Simulation summary

r²SCAN run on amorphous InGaZnO4, O atom (bonded to 1 In, 1 Ga and 3 Zn; 3.19 Å from the defect) at an O vacancy holding one H (charge +1; as H on metal; the missing O was bonded to 1 Ga and 3 Zn; nearest metals Zn at 1.8 Å, Zn at 1.9 Å, Zn at 2.6 Å, Ga at 3.0 Å and In at 3.4 Å) (remark: such values missed their lab check; a learned potential made the glass) finished: C_Q(¹⁷O) = -2.76 MHz, asymmetry parameter η of the electric field gradient tensor = 0.74